First-principles data

formula & space group & case & method & remark & eQV_zz/h at the ¹⁷O nucleus [MHz] & site spin magnetisation (Voronoi-cell integration) [electrons] \\
\hline
α-Al2O3 & R-3c & C on O's site next to F on O's site, charge +1, spin 1, about C1 symmetry, nucleus: O with 4 Al at 1.86 to 2.09 Å, 2.56 Å from the atom with the most spin & r2SCAN on HSE06 geometries & the ground state is unsure & 2.51 & 0.072 \\